{"compound": "HfCuGe2", "space_group": "P4/nmm", "system": "(001) surface", "method": "learned potential, on a structure that it relaxed and DFT didn't", "hydrogen adsorption energy predicted by a machine-learning interatomic potential on a structure optimised by the potential rather than by DFT [eV]": -0.18, "CH3 adsorption energy E_ads by machine-learned force field (MLFF-optimised geometry, not re-optimised with DFT) [eV]": 0.22, "MLIP-predicted ΔE_H* − ΔE_CH3* on a structure relaxed with the MLIP only [eV]": -0.40}
{"compound": "ErMn2Ge2", "space_group": "I4/mmm", "system": "(0 0 1) surface plane", "method": "learned potential, on a structure that it relaxed and DFT didn't", "hydrogen adsorption energy predicted by a machine-learning interatomic potential on a structure optimised by the potential rather than by DFT [eV]": -0.27, "nitrogen adsorption energy predicted by a machine-learning interatomic potential on a structure optimised by the potential rather than by DFT [eV]": -0.64, "ΔΔE_ads(H − N) with both relaxation and energies from a machine-learning interatomic potential and no DFT relaxation [eV]": 0.37}
{"compound": "TmCuSb2", "space_group": "P4/nmm", "system": "(1 1 2) surface plane", "method": "learned potential, on a structure that it relaxed and DFT didn't", "hydrogen adsorption energy predicted by a machine-learning interatomic potential on a structure optimised by the potential rather than by DFT [eV]": -0.20, "CH3 adsorption energy E_ads by machine-learned force field (MLFF-optimised geometry, not re-optimised with DFT) [eV]": 0.69, "MLIP-predicted ΔE_H* − ΔE_CH3* on a structure relaxed with the MLIP only [eV]": -0.89}
{"compound": "TiCr4Ge3", "space_group": "I4/mcm", "system": "(101) surface", "method": "learned potential, on a structure that it relaxed and DFT didn't", "hydrogen adsorption energy predicted by a machine-learning interatomic potential on a structure optimised by the potential rather than by DFT [eV]": -0.85, "nitrogen adsorption energy predicted by a machine-learning interatomic potential on a structure optimised by the potential rather than by DFT [eV]": -1.49, "ΔΔE_ads(H − N) with both relaxation and energies from a machine-learning interatomic potential and no DFT relaxation [eV]": 0.63}